We ran r2SCAN on an O atom (bonded to 1 In and 3 Zn; 3.32 Å from the defect) at interstitial H (charge +1; as a hydroxyl; nearest metals In at 2.6 Å, In at 2.6 Å, Zn at 2.8 Å, Ga at 3.0 Å and Ga at 3.0 Å) in amorphous InGaZnO4 of low density (5.53 g/cm³) (remark: not checked against measurements; a learned potential made the glass; without the cell's charged background, about 0.2 eV higher per unit of positive charge; with the core hole its sign may differ) and found that its initial-state O 1s binding-energy shift (relative to its element's mean in the defect-free film) is 0.22 eV and its initial-state O 1s binding-energy shift (relative to the same atom without the defect) is 0.11 eV.